First-principles data

[r2SCAN] underdense amorphous InGaZnO4 of density 5.24 g/cm³, Ga atom (bonded to 4 O; 2.70 Å from the defect) at an O vacancy holding one H (charge +1; as H on metal; the missing O was bonded to 2 Ga and 1 Zn; nearest metals Ga at 1.8 Å, Zn at 2.0 Å, Ga at 2.7 Å, Zn at 3.1 Å and Zn at 3.6 Å) (remark: not checked against measurements; a learned potential made the glass; without the cell's charged background, about 0.2 eV higher per unit of positive charge; with the core hole its sign may differ): initial-state Ga 1s binding-energy shift (relative to its element's mean in the defect-free film) = 0.53 eV, initial-state Ga 1s binding-energy shift (relative to the same atom without the defect) = 0.51 eV